Calculated properties

Formula & Symmetry & System & Theory & Result \\
\hline
PtPdGe$_{2}$ & Pmn2$_{1}$ & uniaxially strained by +1% along [100] & DFT-PBE & density of states within about 0.2 eV of the Fermi level 0.285 states/eV per atom; energy relative to the unstrained cell 0.579 meV/atom; uniaxial stress, positive in tension 0.944 GPa \\
Heusler LiPd$_{2}$Ge & - & - & rSCAN & density of states within about 0.2 eV of the Fermi level 0.421 states/eV per atom; mean Fermi velocity 7.625 10⁵ m/s \\
Ga$_{2}$PAs & P3m1 & in the unit cell of Al$_{2}$PAs & DFT-PBE & mean electron effective mass 0.10 electron masses \\
ZnSbBiSe & P4/nmm & at 3 GPa & DFT-r2SCAN & lattice constant a 4.709 Å; lattice constant c 8.806 Å; density 8.079 g/cm³; mean distance to the nearest neighbour 2.809 Å; mean distance from the Se site to its 4 nearest neighbours 2.776 Å \\